AlH3(N(CH3)3) adsorbed on Al/Ir-terminated IrAl(110) precovered with 15.6 Ir per nm² (supercell area of 1.02 nm²) was studied in rev-vdW-DF2 (remark: a bond is so stretched that an adsorbate may be little more than its pieces; an adsorbed state may be short-lived; it may split as it lands), where its shortest Al–Ir bond length between adsorbate and surface equals 2.35 Å, its shortest H–Ir bond length between adsorbate and surface equals 1.62 Å, its Al–N bond distance in the adsorbate equals 1.98 Å, its C–N bond distance in the adsorbate equals 1.49 Å and its longest Al–H bond in the adsorbed species equals 1.96 Å.